Simulation summary

According to hybrid DFT (HSE06), a neutral Ga interstitial in Ba3Ga2 (P4/mbm) (30-atom cell) has a density of states N(E) averaged over approximately EF ± 0.4 eV of 0.854 states/eV per atom.

At the DFT (r2SCAN) level, WPt12Cu3 (P4/mmm) shows a density of states N(E) averaged over approximately EF ± 0.4 eV of 0.781 states/eV per atom.

According to DFT-PBEsol, a neutral Ag-on-Al antisite in Ag5Al (P4/mmm) (24-atom cell) has a density of states N(E) averaged over approximately EF ± 0.4 eV of 0.295 states/eV per atom.

At the OFR2 level, a neutral Al_W center in Nb6WAl (Pm-3, #200) (32-atom simulation cell) shows a density of states N(E) averaged over approximately EF ± 0.4 eV of 0.914 states/eV per atom.

At the BEEF-vdW level, CaCoCuGe2 (I-4m2, #119) shows a density of states N(E) averaged over approximately EF ± 0.4 eV of 0.661 states/eV per atom, an electron spin polarization in an energy window around EF of -15.07 % and a largest single-site spin moment (m_max) of 0.554 Bohr magnetons.

According to rev-vdW-DF2, Mo5Si3 (C2/c) has a density of states N(E) averaged over approximately EF ± 0.4 eV of 0.638 states/eV per atom.

At the r2SCAN+rVV10 level, TaMnNi3Rh3 (Amm2, #38) shows a density of states N(E) averaged over approximately EF ± 0.4 eV of 0.713 states/eV per atom, an electron spin polarization in an energy window around EF of -5.98 % and a largest single-site spin moment (m_max) of 3.750 Bohr magnetons.

At the r2SCAN+D4 level, a K_Sr center in SrCa2Cu2 (P4/mbm, #127) (site fraction 1/6) shows a density of states N(E) averaged over approximately EF ± 0.4 eV of 0.668 states/eV per atom.